{"formula": "FeCo4Ga", "sg": "C2/m", "xc": "r2SCAN meta-GGA", "density [g/cm³]": 8.71, "energy above competing phases [meV/atom]": 55, "cohesive energy [eV/atom]": 4.52, "states at Fermi level [per eV per atom]": 0.68}
{"formula": "Ag8In8Te15Se", "sg": "C2", "xc": "HSEsol", "formation energy [eV per atom]": -0.38}
{"formula": "Mn24SnSi7O32F16", "sg": "Cm", "xc": "r2SCAN+U", "shear modulus [GPa]": 41, "Young's modulus [GPa]": 109}
{"formula": "PrPa2O6", "sg": "Immm", "xc": "r2SCAN meta-GGA", "bulk modulus [GPa]": 200}
{"formula": "Mg3ZnTe4 (100) surface", "sg": "P-43m", "xc": "the study of adsorption in HSE06 (starting from r2SCAN's structures)", "adsorption energy of CO by HSE06 [eV]": -0.24}
{"formula": "MgAlCrS4 (103) surface", "sg": "Imma", "xc": "r2SCAN meta-GGA", "remark": "may be polar", "surface energy [J/m²]": 0.81}
{"formula": "TmNbSi (001) surface", "sg": "P4/nmm", "xc": "r2SCAN meta-GGA", "surface energy [J/m²]": 1.07}
{"formula": "InGa31O48 (101) surface", "sg": "P1", "xc": "r2SCAN meta-GGA", "surface energy [J/m²]": 1.33}
{"formula": "Cu2AlBO4", "sg": "I-4", "xc": "an optimally tuned hybrid with spin-orbit coupling", "theoretical band gap [eV]": 3.39}
{"formula": "Fe13Ge2", "sg": "P-1", "xc": "r2SCAN meta-GGA", "largest atomic moment [μB]": 2.81, "magnetisation [T]": 2.17, "size of the spin polarisation at Fermi level [%]": 32, "lead of parallel spins over the best other order [meV per magnetic atom]": 77}
{"formula": "W2MoMn3B4", "sg": "Amm2", "case": "double counting: fixed, kelvin: 600", "xc": "r2SCAN+DMFT at 600 K with a fixed double counting, paramagnetic", "paramagnet's gap by DMFT [eV]": 0.0, "largest instantaneous local moment along one axis by DMFT [μB]": 2.35}
{"formula": "BaPdGe2", "sg": "Pmmn", "xc": "r2SCAN meta-GGA", "density [g/cm³]": 6.66, "energy above competing phases [meV/atom]": 17, "cohesive energy [eV/atom]": 4.14, "states at Fermi level [per eV per atom]": 0.30}